First-principles data

Task: estimate the r2SCAN+SOC result for W substituting for Ta (next to 6 N) in Ta2Nb4CN5 (Pmm2) (1 in 8).
Answer: density of states within about 0.4 eV of the Fermi level 0.248 states/eV per atom

Task: estimate the r²SCAN result for PuRh₂ (Fd3̄m).
Answer: density of states within about 0.4 eV of the Fermi level 2.054 states/eV per atom, spin polarisation near the Fermi level 81.42 % and largest spin moment on one atom 5.260 μB

Q: What does r2SCAN+SOC give for the Ge_{Ga} defect in Hf₃Ta₂Ga₃ (P6₃/mcm) (1/12 substitution)?
A: The density of states within about 0.4 eV of the Fermi level is 0.458 states/eV per atom.

Q: What does HSE give for niggliite (PtSn)?
A: The density of states within about 0.4 eV of the Fermi level is 0.314 states/eV per atom.

Task: estimate the MS0 result for Lu substituting for V in B2 VRu (Pm-3m) (12.5% Lu).
Answer: density of states within about 0.4 eV of the Fermi level 0.744 states/eV per atom

Q: What does r²SCAN give for the v_{Zr}⁰ defect in Zr₃TaTe₈ (R3̄m) (24-atom supercell)?
A: The density of states within about 0.4 eV of the Fermi level is 0.463 states/eV per atom.

Q: What does GGA-PBEsol give for the Sb_{Mo} defect in TaMoN (P4/nmm) (1/8 substitution)?
A: The density of states within about 0.4 eV of the Fermi level is 0.300 states/eV per atom.

Task: estimate the HSE result for Zr₄Ru (I4/m).
Answer: density of states within about 0.4 eV of the Fermi level 0.842 states/eV per atom

Q: What does r2SCAN-L give for Y substituting for Hf in HfZrZn4 (F-43m) (1 in 4)?
A: The density of states within about 0.4 eV of the Fermi level is 0.928 states/eV per atom.

Task: estimate the BEEF-vdW result for the Li_{Ru} defect in hcp ruthenium (1/36 substitution).
Answer: density of states within about 0.4 eV of the Fermi level 0.909 states/eV per atom

Q: What does HSE give for Re substituting for Mn in YMnCo4 (F-43m) (1 in 4)?
A: The density of states within about 0.4 eV of the Fermi level is 0.398 states/eV per atom, the spin polarisation near the Fermi level is 4.90 % and the largest spin moment on one atom is 4.304 μB.

Task: estimate the GGA-PBEsol result for the v_{Y}⁰ defect in LaYOs₄ (F4̄3m) (48-atom supercell).
Answer: density of states within about 0.4 eV of the Fermi level 1.181 states/eV per atom

Task: estimate the r²SCAN result for the C_{S} defect (next to 2 Cu and 2 Ge) in copper germanium sulfide (Cu₂GeS₃) (Imm2) (1/15 substitution).
Answer: density of states within about 0.4 eV of the Fermi level 0.293 states/eV per atom

Q: What does HSE give for the Mo_{W}⁰ defect (site 3 of 3) in TaW₆Mo (P4/mmm) (32-atom supercell)?
A: The density of states within about 0.4 eV of the Fermi level is 0.309 states/eV per atom.

Q: What does r²SCAN give for A15 Nb3Ge (Pm-3n)?
A: The density of states within about 0.4 eV of the Fermi level is 1.064 states/eV per atom.

Task: estimate the AM05 result for the In_{Al} defect in FeGa₄Al (I4/mcm) (1/4 substitution).
Answer: density of states within about 0.4 eV of the Fermi level 0.629 states/eV per atom